GGA-PBEsol predicts that neutral Pt on the Co site (next to 8 Al, 1 Co and 1 Rh) in RhPtCo3Al10 (space group Pm, #6) (30-site supercell) has a D(E) averaged from about 0.4 eV below to about 0.4 eV above EF of 0.410 states/eV per atom.

GGA-PBEsol predicts that NbGe2 (space group P3_212, #153) (remark: doubtful: the average over energy may be far from the value at the Fermi level itself, and can even change the other way) has a D(E) averaged from about 0.4 eV below to about 0.4 eV above EF of 0.362 states/eV per atom.

GGA-PBE gives SnCdSeTe (space group R3m, #160) a D(E) averaged from about 0.4 eV below to about 0.4 eV above EF of 0.173 states/eV per atom.

GGA-PBE gives a neutral Ni-on-Cu antisite in NiCuAl5 (space group R3m) (28-atom cell) a D(E) averaged from about 0.4 eV below to about 0.4 eV above EF of 0.401 states/eV per atom.